An O atom (neighbours Ga at 1.90 Å (which has 5 O), In at 2.04 Å (5 O), In at 2.15 Å (6 O), Zn at 2.36 Å (4 O); 2.34 Å from the defect) at interstitial H (charge -1; as H on metal; nearest metals Zn at 1.6 Å, Zn at 1.7 Å, In at 2.9 Å, In at 3.1 Å and Zn at 3.3 Å) in amorphous In-Ga-Zn oxide (In:Ga:Zn = 2:1:3) was studied in LAK on r2SCAN geometries (remark: such values missed their lab check; a learned potential made the glass; usually not the lowest form at this charge; the sign means little, as η is near 1), where its quadrupole coupling C_Q of ¹⁷O equals 3.94 MHz and its field-gradient asymmetry η equals 0.98.
the gas-phase dissociative electron attachment e⁻ + TaI5 → TaI4 + I⁻ was studied in CCSD(T)//ωB97X-D3(BJ) (remark: not checked against measurements), where its thermochemical threshold energy at 0 K equals -1.13 eV.
Within r2SCAN meta-GGA, amorphous indium gallium oxide (In:Ga = 3:1 in atomic ratio) with interstitial oxygen (charge 0, as a peroxide ion, with O bonded to In at 2.12 Å, In at 2.13 Å, In at 2.63 Å, and O bonded to In at 2.16 Å, In at 2.41 Å, In at 2.54 Å) (remark: a learned potential made the glass) is found to have a O-O bond length of 1.479 Å, a highest harmonic wavenumber of the defect's atoms, with the host held of 897 cm-1 and a mean Bader charge of that O of -0.72 e.
Within HSE06 hybrid DFT, the As_Al defect in w-AlN (charge -1, spin 1/2, about Cs symmetry, nucleus: Al with 4 N at 1.88 to 1.90 Å, 5.07 Å from the atom with the most spin, mean of 2 alike) (remark: this charge is never the stable one) is found to have a quadrupole coupling eQVzz/h of ²⁷Al of 1.61 MHz, a field-gradient asymmetry η of 0.40, a net spin on the atom (in its Voronoi cell) of 0.004 electrons, a net s spin on the atom (in its PAW sphere) of 0.001 electrons and a net p spin on the atom (in its PAW sphere) of 0.002 electrons.
BHOC(CF3)(CHC(CF3)(O)) adsorbed on Rh(211) was studied in rev-vdW-DF2 (remark: some starts fell apart, so it may be short-lived), where its net Bader charge on the adsorbate equals -0.73 e, its work function change on adsorption (one adsorbate per 1.78 nm²) equals 0.45 eV and its highest harmonic wavenumber of the adsorbate equals 3041 cm-1.
The B_i defect in zinc-blende GaAs was studied in r2SCAN with HSE06 band edges (remark: a lower state may be missing; spin-orbit coupling matters here, and is left out; a charge may not be stable), where its transition level above valence band (+1/0) equals 0.94 eV, its transition level below conduction band (+1/0) equals 0.41 eV, its transition level above valence band (0/-1) equals 1.00 eV and its transition level below conduction band (0/-1) equals 0.36 eV.
Within r2SCAN ΔSCF on r2SCAN+rVV10 geometries, a surface W atom (bonded to 10 W, and to I of the adsorbate; level with the adsorbate-free surface's top heavy atom; one of 4 alike) beside reacted SiH2I2 (split into SiH2 (on W) and 2 × I (on W)) on bare (110)-oriented tungsten surface (coverage 0.88 per nm²) (remark: its lab check passed, but had no case like this; other products may be lower) is found to have a core-level W 4f7/2 binding energy (from the Fermi level, calibrated to one measured line) of 31.19 eV, a core-level W 4f7/2 binding-energy shift (relative to the substrate's own line) of -0.20 eV, an initial-state part of the W 4f7/2 shift (relative to the substrate's own line) of -0.04 eV and a final-state (screening) part of the W 4f7/2 shift (relative to the substrate's own line) of -0.16 eV.
Within HSE06 on r2SCAN geometries, a Ga atom (bonded to 4 O; to 5 O without the defect; 3.55 Å from the defect) at an O vacancy holding one H (charge -1; as H on metal; the missing O was bonded to 2 Ga and 1 Zn; nearest metals Zn at 1.6 Å, Ga at 1.8 Å, Ga at 1.9 Å, Zn at 3.2 Å and In at 3.3 Å) in InGaZnO4 in the amorphous phase (remark: such values missed their lab check; a learned potential made the glass; it may ionize in a larger cell; metals trap two of the electrons, and in HSE06 such forms are almost never as stable as charge +1) is found to have a quadrupole coupling C_Q of ⁷¹Ga of 25.1 MHz.
Within ωB97M-V/SMD//B3LYP-D4, the aqueous oxidation of the Ge-Si bond of Ge(SiH3)(OH)2-SiH3 (a cluster model of SiGe) by HO2⁻ (2 further explicit waters, etchant at 1 mol/L, multistep oxidation) (remark: this method missed its lab check) is found to have a Gibbs energy of the third intermediate relative to the separated reactants (with the bond broken and nothing in its place, 25 °C) of -16.8 kJ/mol, a Gibbs energy of the fourth transition state relative to the separated reactants (Ge-O forms and O-O breaks, 25 °C) of 27.5 kJ/mol and a Gibbs energy of the product complex relative to the separated reactants (25 °C) of -457.4 kJ/mol.
Within r2SCAN meta-GGA, tetragonal (P42/nmc) ZrO2 with Al on 6.25% of the cation sites, Sc on 6.25% of the cation sites and compensating vacancies on 3.12% of the O sites (stress-free, one quasi-random Zr28Al2Sc2O62 cell) (remark: not checked against measurements; the tetragonal cell is distorted, and is tetragonal only on average) is found to have a mean optical permittivity of 4.89.
Within PBEsol + Landauer transport, Zn at the Σ9 (114)[1-10] symmetric tilt grain boundary in bcc Mo (substituting for Mo, 1.19 solute atoms per nm²) (remark: the same calculation in r2SCAN missed its lab check on pure metals' clean boundaries; may not be converged) is found to have a specific resistance added to the clean boundary's of -0.020 fΩ m², a specific resistance of 0.819 fΩ m², a mean electron reflection probability of 51.0 % and a Landauer conductance per area of 0.6225 ×10¹⁵ S/m².
a free-standing (100) film of 6 cation layers cut from monoclinic (P21/c) Hf0.5Zr0.5O2 (Hf and Zr in alternate planes, with 2 × (O replaced by NH) on each face per 27 Å² cell) was studied in one-shot HSE06 on r2SCAN+rVV10 orbitals and geometries (remark: not checked against measurements; sensitive to the arrangement of H), where its change in ionisation energy from the bare film (from the bulk band edge, mean of both faces) equals -1.68 eV.